transition-state theory on RPBE//r2SCAN+rVV10 run on 2×1-reconstructed clean Si(001), reaction GeH4(g) → GeH3* + H* (dissociative adsorption) at the two atoms of one dimer (bare Si and bare Si), 2.36 nm² supercell (remark: r2SCAN+rVV10 missed its lab check on barriers) finished: log10 of the gas-surface reaction rate in s⁻¹ per free site at a reactant gas pressure of 1 Torr and 400 °C = 0.1, log10 of the gas-surface reaction rate in s⁻¹ per free site at a reactant gas pressure of 1 Torr and 600 °C = 0.8, log10 of the gas-surface reaction rate in s⁻¹ per free site at a reactant gas pressure of 1 Torr and 800 °C = 1.3, log10 of the gas-surface reaction rate in s⁻¹ per free site at a reactant gas pressure of 1 Torr and 1000 °C = 1.6